DFT results

crystal & system & method & remark & result \\
\hline
gas-phase reaction Al(CH3CH(CH2)CH3)2Br → AlH(CH3CH(CH2)CH3)Br + CH3C(CH2)CH3 & - & transition-state theory on ωB97M-V//PBE0-D3(BJ) with Lindemann falloff & this method missed its lab check on main-group rates; the saddle lies below the separated products & log10 k (s⁻¹) at 300 °C in 100 Pa N$_{2}$ 2.4 \\
near-surface diffusion of atomic H into the Ru(0001) slab & the most weakly bound atom of an adsorbed layer of 10.5 H atoms/nm² (6 per cell), with the others left on the surface, from its most stable site on the surface to that up to 2.15 Å deep, no tunneling & RPBE + harmonic transition-state theory on rescaled rev-vdW-DF2 geometries and vibrations & not checked against measurements; metastable, as a structure with another adatom moved lies lower; rough, as the saddle is mainly a motion of other atoms; the saddle leads to a state with another adatom moved & decimal logarithm of the rate constant k in reciprocal seconds at 200 °C 4.0; decimal logarithm of the rate constant k in reciprocal seconds at 300 °C 5.6; decimal logarithm of the rate constant k in reciprocal seconds at 400 °C 6.7 \\
organosilicate glass (SiCOH) with one methyl group to each Si (modelled as Si22C22O33H66) & reaction Si-CH3 + NH3 → Si-NH2 + CH4 of one molecule with one Si-CH3 bond, at one 1.84 Å bond picked for a low transition state, with the attacked Si bonded to 3 O and 1 C, and the leaving C to 3 H and 1 Si at angles of 111°, 111° and 112° to the bond & transition-state theory on r2SCAN+rVV10 & not checked against measurements; the glass is a bond-switching model; may be several orders of magnitude too high; no tunnelling or back reaction & intrinsic rate constant at 25 °C with the molecule in place at the bond (log10 of the value in s⁻¹) -19.7; reaction rate per bond at 25 °C in equilibrium with a gas reservoir at 1 bar (log10 of the value in s⁻¹) -21.8 \\
inward hopping of H atoms at the NiSi(111) surface with Ni/Si termination & axes b < a < c, the most weakly bound atom of an adsorbed layer of 10.4 H atoms/nm² (8 per cell), with the others left on the surface, from its most stable site on the surface to that up to 2.15 Å deep, no tunneling & RPBE + harmonic transition-state theory on rescaled rev-vdW-DF2 geometries and vibrations & not checked against measurements; metastable, as a structure with two adatoms bonded lies lower & decimal logarithm of the rate constant k in reciprocal seconds at 200 °C 7.9; decimal logarithm of the rate constant k in reciprocal seconds at 300 °C 8.8; decimal logarithm of the rate constant k in reciprocal seconds at 400 °C 9.5 \\
F diffusion into the Si-terminated TaSi$_{2}$(10$\bar{1}$2) surface & 1.0 F atoms/nm², from its most stable site on the surface to that up to 2.15 Å deep & r2SCAN+rVV10 + harmonic transition-state theory on rescaled rev-vdW-DF2 geometries and vibrations & not checked against measurements & decimal logarithm of the rate constant k in reciprocal seconds at 200 °C -24.6; decimal logarithm of the rate constant k in reciprocal seconds at 300 °C -18.2; decimal logarithm of the rate constant k in reciprocal seconds at 400 °C -13.7 \\
near-surface diffusion of atomic H into the Rh(100) slab & 1.7 H atoms/nm², from its most stable site on the surface to that up to 2.15 Å deep, no tunneling & r2SCAN+rVV10 + harmonic transition-state theory on rescaled rev-vdW-DF2 geometries and vibrations & - & decimal logarithm of the rate constant k in reciprocal seconds at 200 °C -0.6; decimal logarithm of the rate constant k in reciprocal seconds at 300 °C 1.7; decimal logarithm of the rate constant k in reciprocal seconds at 400 °C 3.4 \\
gas-phase reaction Co(iPr-amd)2 → Co(iPr-amd)(CH3) + CH3CH(CH3)NC(CH3)NCHCH3 & iPr-amd: N,N'-diisopropylacetamidinate & transition-state theory on PBE0-D3(BJ) with Lindemann falloff & the same calculation in ωB97M-V missed its lab check on main-group rates; the saddle lies below the separated products & log10 k (s⁻¹) at 300 °C in 100 Pa N$_{2}$ -6.9 \\
porous organosilicate glass (SiCOH) with a CH3:Si ratio of 2:3 (Si$_{27}$C$_{18}$O$_{45}$H$_{54}$ model) & reaction Si-O + HBr → Si-Br + H-O of one molecule with one Si-O bond, at one 1.64 Å bond picked for a low transition state, with the attacked Si bonded to 3 O and 1 C, and the leaving O to 2 Si at an angle of 133° to the bond & transition-state theory on r2SCAN+rVV10 & not checked against measurements; the glass is a bond-switching model; may be several orders of magnitude too high; rough, as the saddle's unstable mode wasn't resolved; no tunnelling or back reaction & intrinsic rate constant at 25 °C with the molecule in place at the bond (log10 of the value in s⁻¹) -10.6; reaction rate per bond at 25 °C in equilibrium with a gas reservoir at 1 bar (log10 of the value in s⁻¹) -11.5 \\
a-GeO$_{2}$ & reaction Ge-O + H2 → Ge-H + H-O of one molecule with one Ge-O bond, at one 1.76 Å bond picked as typical, with the attacked Ge bonded to 4 O, and the leaving O to 2 Ge at an angle of 126° to the bond & transition-state theory on r2SCAN+rVV10 & not checked against measurements; a learned potential made the glass; may be several orders of magnitude too high; reducing the cations instead may be far more favourable; no tunnelling or back reaction & intrinsic rate constant at 25 °C with the molecule in place at the bond (log10 of the value in s⁻¹) -24.6; reaction rate per bond at 25 °C in equilibrium with a gas reservoir at 1 bar (log10 of the value in s⁻¹) -28.2 \\
the gas-phase reaction CH3CH2I → C2H4 + HI & - & transition-state theory on ωB97M(2)//PBE0-D3(BJ) with Lindemann falloff & the same calculation in ωB97M-V missed its lab check on main-group rates & log10 k (s⁻¹) at 300 °C in 100 Pa N$_{2}$ -7.5 \\
gas-phase reaction Al(CH3CH(CH2)CH3)2(acac) → Al(CH3C(O)CHC(CH2)O)(CH3CH(CH2)CH3) + CH3CH(CH3)CH3 & acac: acetylacetonate & transition-state theory on r2SCAN-D4//PBE0-D3(BJ) with Lindemann falloff & the same calculation in ωB97M-V missed its lab check on main-group rates & log10 k (s⁻¹) at 300 °C in 100 Pa N$_{2}$ -6.5 \\
H diffusing outward at the Cu(100) surface & 1.7 H atoms/nm², from its most stable site 2.15 to 4.3 Å deep to that up to 2.15 Å deep, no tunneling & BEEF-vdW + harmonic transition-state theory on rescaled rev-vdW-DF2 geometries and vibrations & - & decimal logarithm of the rate constant k in reciprocal seconds at 200 °C 8.5; decimal logarithm of the rate constant k in reciprocal seconds at 300 °C 9.2; decimal logarithm of the rate constant k in reciprocal seconds at 400 °C 9.8 \\
gas-phase reaction cyclo[CH(SiI3)CHCHCHCH] → cyclo[C(SiI2)CHCHCHCH] + HI & - & transition-state theory on r2SCAN-D4//PBE0-D3(BJ) with Lindemann falloff & the same calculation in ωB97M-V missed its lab check on main-group rates; the saddle lies below the separated products & log10 k (s⁻¹) at 300 °C in 100 Pa N$_{2}$ -8.6 \\
amorphous SiOCN with 11 at.% H (Si$_{40}$O$_{40}$N$_{18}$C$_{10}$H$_{14}$ model) & reaction Si-C + H2O → Si-OH + H-C of one molecule with one Si-C bond, at one 1.88 Å bond picked as typical, with the attacked Si bonded to 2 O, 1 N and 1 C, and the leaving C to 2 H and 2 Si at angles of 106°, 106° and 129° to the bond & transition-state theory on r2SCAN+rVV10 & not checked against measurements; the glass is a bond-switching model; may be several orders of magnitude too high; no tunnelling or back reaction & intrinsic rate constant at 25 °C with the molecule in place at the bond (log10 of the value in s⁻¹) -21.4; reaction rate per bond at 25 °C in equilibrium with a gas reservoir at 1 bar (log10 of the value in s⁻¹) -22.4 \\
amorphous SiBCN with 8 at.% H (Si$_{28}$B$_{24}$N$_{54}$C$_{8}$H$_{10}$ model) & reaction B-C + H2 → B-H + H-C of one molecule with one B-C bond, at one 1.57 Å bond picked as typical, with the attacked B bonded to 2 N and 1 C, and the leaving C to 2 B and 2 Si at angles of 108°, 113° and 114° to the bond & transition-state theory on r2SCAN+rVV10 & not checked against measurements; the glass is a bond-switching model; other bonds change too; this glass's gap and easiest reactions may be those of defects; may be several orders of magnitude too high; no tunnelling or back reaction & intrinsic rate constant at 25 °C with the molecule in place at the bond (log10 of the value in s⁻¹) -14.0; reaction rate per bond at 25 °C in equilibrium with a gas reservoir at 1 bar (log10 of the value in s⁻¹) -28.2 \\
gas-phase reaction AlH3 → AlH + H2 & - & transition-state theory on PBE0-D3(BJ) with Lindemann falloff & the same calculation in ωB97M-V missed its lab check on main-group rates & log10 k (s⁻¹) at 300 °C in 100 Pa N$_{2}$ -12.1 \\